{"formula": "HfSi2", "sg": "No. 191", "xc": "MACE-MPA-0 (machine-learned potential)", "energy relative to the Cmcm phase [meV per atom]": 430.0}
{"formula": "NaOH", "sg": "No. 57", "xc": "GGA-PBEsol", "energy relative to the Cmcm phase [meV per atom]": -2.68}
{"formula": "rhombohedral NbNaO3", "sg": "No. 161", "xc": "GGA-PBEsol", "energy relative to the Cmcm phase [meV per atom]": -5.95}